formula	space group	case	theory	remark	result
Na2MgZrSe4	P2/m	neutral point defect Mg_i, 32-atom simulation cell	mTASK	-	calculated largest energy gap near the Fermi level 1.743 eV; calculated gap between the highest occupied and lowest unoccupied levels 0.445 eV
MnPdGa2(110) surface	P4/mmm	t_film = 3.9 Å	DFT (LDA)	-	near-Fermi-level density of states (DOS, window half-width ≈ 0.2 eV) 0.673 states/eV per atom; spin polarization around the Fermi energy -39.10 %; highest spin magnetic moment among all atomic sites 3.188 μB
CdGa4O7	C2/c	-	GAM	doubtful: it includes the strain energy of another functional's geometry	E_f -1.62 eV/atom
Mo4Ni3	Cmmm	Pb substituting for Mo (15-fold site), 1 in 16	DFT (r2SCAN)	-	near-Fermi-level density of states (DOS, window half-width ≈ 0.4 eV) 1.078 states/eV per atom
Pd2Se3	R-3c	-	DFT-PBEsol	-	near-Fermi-level density of states (DOS, window half-width ≈ 0.4 eV) 0.519 states/eV per atom
Sc2HfIn3(110) surface	P4/mmm	t_film = 8.9 Å	DFT (r2SCAN)	-	avg. NN distance rNN 3.079 Å; z_max − z_min of the slab's atomic positions 6.927 Å; shortest interatomic distance 3.003 Å
Ta2NbW6Al3	Immm	-	DFT (LDA)	-	near-Fermi-level density of states (DOS, window half-width ≈ 0.4 eV) 0.899 states/eV per atom
Li4NbFe3O12	P2	neutral point defect V_Li (site 4 of 4), 40-atom simulation cell	DFT (r2SCAN)	not the ground state	total spin moment per cell 17 μB; highest spin magnetic moment among all atomic sites 2.348 μB